Al2NP in P-6m2
functional: rev-vdW-DF2
lowest zone-center optical phonon frequency (negative if imaginary): -269.6 1/cm

Cr$_3$MnSe$_4$ in P2/m, monoclinic
functional: PET-OMat-S (machine-learned potential)
remark: not the ground state
lowest zone-center optical phonon frequency (negative if imaginary): 75.58 1/cm

Hf$_2$Ru$_5$N$_7$ in C2/m, monoclinic
functional: PET-OMAD-S (machine-learned potential)
lowest zone-center optical phonon frequency (negative if imaginary): -314.4 1/cm

alpha-BeO, -1.5% [0001] uniaxial strain
functional: DFT-PBEsol
lowest zone-center optical phonon frequency (negative if imaginary): 327.8 1/cm
mean high-frequency relative permittivity: 3.120
measured: unstrained BeO (P63mc): electronic permittivity = 3 (optical dielectric constant)

CsLiS in P63/mmc
functional: PET-OMAD-S+D3(BJ) (machine-learned potential)
lowest zone-center optical phonon frequency (negative if imaginary): 46.59 1/cm

PtZnSn$_8$ in C222, orthorhombic
functional: PET-OMat-S (machine-learned potential)
lowest zone-center optical phonon frequency (negative if imaginary): 39.96 1/cm

ordered Ga$_{0.5}$Al$_{0.5}$P$_{0.25}$Sb$_{0.75}$ in P$\bar{4}$m2, tetragonal
functional: MACE-MPA-0 (machine-learned potential)
lowest zone-center optical phonon frequency (negative if imaginary): 57.26 1/cm

zinc-blende GaSb in F-43m, -0.8% uniaxial strain along [001]
functional: DFT-PBE
lowest zone-center optical phonon frequency (negative if imaginary): 215.2 1/cm

ordered Ni$_2$In$_{0.5}$Ga$_{0.5}$ in P$\bar{6}$m2, hexagonal
functional: MACE-MPA-0 (machine-learned potential)
lowest zone-center optical phonon frequency (negative if imaginary): -77.16 1/cm

Ga2BP3 in Imm2, +1.5% biaxial strain in the (001) plane
functional: DFT-PBEsol
lowest zone-center optical phonon frequency (negative if imaginary): 105.0 1/cm

ordered In$_{0.5}$Ga$_{0.25}$Al$_{0.25}$Sb in P$\bar{4}$m2, tetragonal
functional: DFT-r2SCAN
lowest zone-center optical phonon frequency (negative if imaginary): 34.03 1/cm

Al2PAs in R3m
functional: DFT-PBE
lowest zone-center optical phonon frequency (negative if imaginary): 90.37 1/cm
mean high-frequency relative permittivity: 8.762
polarization-averaged long-wavelength refractive index: 2.960
signed birefringence (n$_ε$ − n$_ω$): 0.000

trigonal Te, +1.5% (10$\bar{1}$0) biaxial strain, out-of-plane dimension fixed
functional: PET-OMAD-S (machine-learned potential)
lowest zone-center optical phonon frequency (negative if imaginary): 71.72 1/cm

PbAu$_2$Se$_4$ in I4$_1$/a, tetragonal
functional: MACE-MPA-0 (machine-learned potential)
lowest zone-center optical phonon frequency (negative if imaginary): 36.75 1/cm

Hf$_3$SSe$_5$ in P3m1, trigonal
functional: PBE+D3(BJ)
lowest zone-center optical phonon frequency (negative if imaginary): 20.24 1/cm

ordered Mg$_{0.5}$Cd$_{0.5}$S$_{0.5}$Se$_{0.5}$ in Pmm2, orthorhombic, -3% (001) biaxial strain, out-of-plane dimension fixed
functional: DFT-PBEsol
lowest zone-center optical phonon frequency (negative if imaginary): 48.87 1/cm
mean high-frequency relative permittivity: 5.498

CuPt-ordered In$_{0.5}$Ga$_{0.5}$Sb, (0001)-plane biaxial strain: -2.4%
functional: PBE+D3(BJ)
lowest zone-center optical phonon frequency (negative if imaginary): 58.05 1/cm

Ga2ScAlO6 in P4/mmm
functional: MACE-MPA-0 (machine-learned potential)
lowest zone-center optical phonon frequency (negative if imaginary): -291.0 1/cm

AuNi$_2$SbO$_4$ in P2/m, monoclinic
functional: MACE-MPA-0 (machine-learned potential)
lowest zone-center optical phonon frequency (negative if imaginary): -76.42 1/cm

B20 RuSi
functional: DFT-PBE
lowest zone-center optical phonon frequency (negative if imaginary): 159.2 1/cm

L12 TiZn$_3$ in Pm$\bar{3}$m, cubic
functional: DFT-PBE
lowest zone-center optical phonon frequency (negative if imaginary): 115.5 1/cm

Ge2Si in I-4m2, +1% biaxial strain in the (110) plane
functional: rev-vdW-DF2
lowest zone-center optical phonon frequency (negative if imaginary): 78.72 1/cm

ZrCd$_3$ in Pm$\bar{3}$m, cubic
functional: PET-OMat-S (machine-learned potential)
lowest zone-center optical phonon frequency (negative if imaginary): 92.99 1/cm

Na$_2$TaNO$_6$ in R32, rhombohedral
functional: PET-MAD-S 1.6 (machine-learned potential)
lowest zone-center optical phonon frequency (negative if imaginary): -196.7 1/cm